[hybrid DFT (HSE06)] AlGa6InN8 in F-43m, No. 216, neutral Vac(N) defect (next to 1 Al and 3 Ga), 32-atom cell (remark: doubtful): net spin moment of the cell = 0.500 μB, largest spin moment on one atom = 0.075 μB
[DFT-PBEsol] fcc gold, substitutional vanadium, 1 in 27 (remark: doubtful): net spin moment of the cell = 3.615 μB
[r2SCAN+D3(BJ)-ATM] trigonal lithium niobate, Hf(Li) defect, 1 in 8: net spin moment of the cell = 3 μB, largest spin moment on one atom = 0.260 μB
[PBEsol+U] ilmenite-type nickel(II) titanate, W(Ti) defect, 1 in 8 (remark: not the ground state; doubtful): net spin moment of the cell = 14 μB, largest spin moment on one atom = 1.742 μB
[DFT-PBEsol] hexagonal perovskite Ta4Ba5O15, Hf(Ta) defect (3-fold site), 1 in 4: net spin moment of the cell = 1 μB, largest spin moment on one atom = 0.279 μB
[DFT (r2SCAN)] Zn7S6Te in R3m, No. 160, neutral Te(Zn) defect (site 2 of 7), 42-atom cell: net spin moment of the cell = 0.000 μB, largest spin moment on one atom = 0.000 μB
[r2SCAN+rVV10] MnI4 in P-1, No. 2, neutral Mn(i) defect, 30-atom cell: net spin moment of the cell = 25 μB, largest spin moment on one atom = 4.225 μB
[r2SCAN+D3(BJ)] V2CaO5 in Pmmn, No. 59, Nb(V) defect, 12.5% Nb (remark: not the ground state): net spin moment of the cell = 8 μB, largest spin moment on one atom = 0.987 μB
[DFT (r2SCAN)] Ta2ZrMgO8 in P2, No. 3, P(O) defect (site 2 of 4), 1 in 16: net spin moment of the cell = 1 μB
[r2SCAN+D3(BJ)-ATM] AuBa2P in R3m, No. 160, S(P) defect, 1 in 7 (remark: doubtful): net spin moment of the cell = 0.242 μB, largest spin moment on one atom = 0.010 μB
[DFT-PBEsol] wolframite-type MgWO4 in P2/c, Mn substituting for W, 1 in 4: net spin moment of the cell = 1 μB, largest spin moment on one atom = 0.858 μB
[SCAN+rVV10] reidite (zirconium silicate) in I41/a, No. 88, Mg(Zr) defect, 1 in 8: net spin moment of the cell = 1.998 μB, largest spin moment on one atom = 0.180 μB
[DSH] pyrite-type magnesium peroxide, B(O) defect, 1 in 32: net spin moment of the cell = 1 μB
[BLYP] NbCoSr2O6 in Fm-3m, No. 225, neutral Co(Nb) defect, 40-atom cell: net spin moment of the cell = 6 μB, largest spin moment on one atom = 2.647 μB
[r2SCAN+rVV10] Zn2Pd3O8 in C2/m, No. 12, neutral Zn(Pd) defect (site 1 of 2), 26-atom cell: net spin moment of the cell = 1.97 μB, largest spin moment on one atom = 0.197 μB
[DFT (r2SCAN)] calcium orthostannate in Pbam, No. 55, P(O) defect (4-fold site), 1 in 16: net spin moment of the cell = 1 μB, largest spin moment on one atom = 0.522 μB
[AM05] Ga2Al4AsSb5 in C2, neutral Sb vacancy (site 1 of 5), 36-atom cell (remark: doubtful: the moment doesn't fit the electron count, so bands are partly filled on this k-mesh): net spin moment of the cell = 0.553 μB, largest spin moment on one atom = 0.035 μB
[DD-RSH-CAM] chalcopyrite CdGeP2 in I-42d, Co substituting for Ge, 1 in 8: net spin moment of the cell = 1 μB, largest spin moment on one atom = 2.341 μB
[DFT-PBEsol] BSiPN4 in R3, No. 146, neutral Vac(P) defect, 49-atom cell: net spin moment of the cell = 1 μB, largest spin moment on one atom = 0.157 μB
[DFT-PBEsol] Ta2NbVN4 in P-6m2, B substituting for N (next to 3 Ta and 3 V), 1 in 16 (remark: doubtful): net spin moment of the cell = 0.109 μB, largest spin moment on one atom = 0.023 μB
[DFT (r2SCAN)] β-cristobalite silica in I-42d, No. 122, Bi(Si) defect, 12.5% Bi: net spin moment of the cell = 1 μB, largest spin moment on one atom = 0.167 μB
[DFT (r2SCAN)] zincblende zinc telluride, Ti(Zn) defect, 1 in 16: net spin moment of the cell = 2 μB, largest spin moment on one atom = 1.631 μB
[DFT-PBEsol] BiLa2O5 in C2, No. 5, N(O) defect (site 2 of 5), 1 in 20: net spin moment of the cell = 1 μB, largest spin moment on one atom = 0.703 μB
[DFT-PBEsol] ZnYSbO in P4/nmm, No. 129, neutral Vac(Sb) defect, 32-atom cell (remark: doubtful): net spin moment of the cell = 0.313 μB, largest spin moment on one atom = 0.021 μB
[SCAN+rVV10] AlSBr in C2/m, Mg substituting for Al, 1 in 12: net spin moment of the cell = 1.001 μB, largest spin moment on one atom = 0.436 μB
[DFT (r2SCAN)] Ba2CN2Br2 in C2/m, neutral Br interstitial, 28-atom cell: net spin moment of the cell = 1 μB, largest spin moment on one atom = 0.096 μB
[DFT-PBEsol] lanthanum tantalate in Cmc21, No. 36, Te(Ta) defect, 25% Te (remark: doubtful: the moment doesn't fit the electron count, so bands are partly filled on this k-mesh): net spin moment of the cell = 0.501 μB, largest spin moment on one atom = 0.082 μB
[HSEsol] Sn3Ge2SiN8 in R3m, No. 160, C(N) defect (site 1 of 4), 1 in 32: net spin moment of the cell = 1 μB, largest spin moment on one atom = 0.274 μB
[DFT (r2SCAN)] CaCs2Se2 in C2/c, No. 15, neutral Vac(Cs) defect, 30-atom cell (remark: doubtful): net spin moment of the cell = 0.112 μB, largest spin moment on one atom = 0.051 μB
[N12] ordered Ga0.75Al0.25Sb in P-4m2, No. 115, neutral F(i) defect, 32-atom cell (remark: doubtful): net spin moment of the cell = 0.335 μB, largest spin moment on one atom = 0.082 μB
[mBJ] SrPbSe2 in P4/mmm, Bi substituting for Pb, 1 in 8 (remark: doubtful: the moment doesn't fit the electron count, so bands are partly filled on this k-mesh): net spin moment of the cell = 0.502 μB, largest spin moment on one atom = 0.220 μB
[DFT-PBEsol] RaPdO3 in P63mc, Ag substituting for Pd, 1 in 6 (remark: doubtful: the cell isn't fully relaxed): net spin moment of the cell = 1 μB, largest spin moment on one atom = 0.312 μB